Computed values

1. Ba2MnVO6 in Pmm2, orthorhombic: HSE06 largest on-site spin moment 3.259 Bohr magnetons
2. Mg4OsN4 in P-43m: PBEsol (remark: doubtful) largest on-site spin moment 0.966 Bohr magnetons
3. CaCr2P2O10 in Fddd: PBE+U largest on-site spin moment 2.570 Bohr magnetons
4. Gd2Mn12Co5 in R-3m: PBE+U largest on-site spin moment 6.960 Bohr magnetons